Computed values

crystal	space group	functional	result
dhcp palladium	-	r2SCAN + SOC	magnetocrystalline anisotropy constant -1.37 MJ/m³; E_MAE -0.13 meV per magnetic atom; spin magnetisation 0.34 T
Rb3CrF6	#225	r2SCAN+U	effective density of states at the valence band edge at 300 K 4.6e+21 per cm³; E(VB) − E(VB−1) in the spin channel of the valence-band maximum 0.00 eV; depth of the opposite-spin valence-band top below the VBM 2.41 eV
Ta6CrRh	I4/mmm	r2SCAN meta-GGA	maximum ρλ over the transport axes 22.6 ×10⁻¹⁶ Ω m²
Rb4Sc3USe8	#166	r2SCAN+rVV10	nearest-neighbour bond length d(Sc–Se) 2.76 Å; nearest-neighbour bond length d(U–Se) 2.89 Å; nearest-neighbour bond length d(Rb–Se) 3.30 Å